Computed values

Calculations on Hf2GeTiO8 (Cmmm) with DFT-HSE06 yield a calculated minimum direct energy gap of 3.423 eV. Calculations on alpha-Sn (Fd-3m) (+2.4% biaxial strain in the (001) plane) with DFT-HSE06 (remark: doubtful) yield a calculated minimum direct energy gap of 0.360 eV. As measured, unstrained Sn (α (gray tin), Fd-3m) has a band gap of 0.0 eV (zero-gap). With r2SCAN+D3(BJ), we obtain for Be2RuH6 (Fm-3m) a calculated minimum direct energy gap of 3.421 eV. Calculations on PNO (P32) with DFT-HSE06 yield a calculated minimum direct energy gap of 7.412 eV.